Simulation summary

DFT (r2SCAN) run on amorphous In-Ga-Zn oxide (In:Ga:Zn = 3:1:1), O atom (bonded to 1 In and 2 Ga; 3.02 Å from the defect) at an O vacancy (charge 0; the missing O was bonded to 3 In and 1 Zn; nearest metals In at 1.8 Å, In at 2.1 Å, Zn at 2.4 Å, In at 2.4 Å and Ga at 2.9 Å) (remark: not checked against measurements; a learned potential made the glass; with the core hole its sign may differ) finished: O 1s binding energy shift without final-state effects, relative to the O average in the defect-free film = -0.01 eV, initial-state O 1s core-level binding energy shift relative to the same atom in the defect-free structure = 0.29 eV
DFT (r2SCAN) run on amorphous In-Ga-Zn-O (In:Ga:Zn = 4:1:1), O atom (neighbours In at 2.08 Å (which has 4 O), In at 2.19 Å (5 O), In at 2.22 Å (5 O); 2.12 Å from the defect) at an O vacancy with one H 4.0 Å away (charge -1; as H on metal; the missing O was bonded to 4 In; the metals nearest to the vacant site are In at 1.7 Å, In at 1.9 Å, In at 2.0 Å, Zn at 3.7 Å and Ga at 3.8 Å) (remark: not checked against measurements; a learned potential made the glass; metals trap two of the electrons, and in HSE06 such forms are almost never as stable as charge +1; without the cell's charged background, about 0.2 eV higher per unit of positive charge; with the core hole its sign may differ) finished: O 1s binding energy shift without final-state effects, relative to the O average in the defect-free film = -0.43 eV, initial-state O 1s core-level binding energy shift relative to the same atom in the defect-free structure = -0.52 eV
DFT (r2SCAN) run on amorphous GaZnO_x (Ga/Zn = 5/1), O atom (bonded to 2 Ga; 3.99 Å from the defect) at an O vacancy (charge 0; the missing O was bonded to 3 Ga; nearest metals Ga at 1.5 Å, Ga at 1.5 Å, Ga at 2.0 Å, Ga at 3.2 Å and Zn at 3.3 Å) (remark: not checked against measurements; a learned potential made the glass; with the core hole its sign may differ) finished: O 1s binding energy shift without final-state effects, relative to the O average in the defect-free film = -0.73 eV, initial-state O 1s core-level binding energy shift relative to the same atom in the defect-free structure = -0.15 eV
DFT (r2SCAN) run on amorphous InGaO_x (In/Ga = 2/1), O atom (bonded to 3 In and 1 Ga; 3.78 Å from the defect) at an O vacancy holding two H (charge 0; as two H on metals; the missing O was bonded to 1 In and 2 Ga; nearest metals Ga at 2.0 Å, Ga at 2.1 Å, In at 2.4 Å, In at 2.9 Å and Ga at 3.6 Å) (remark: not checked against measurements; a learned potential made the glass; with the core hole its sign may differ) finished: O 1s binding energy shift without final-state effects, relative to the O average in the defect-free film = -0.34 eV, initial-state O 1s core-level binding energy shift relative to the same atom in the defect-free structure = 0.04 eV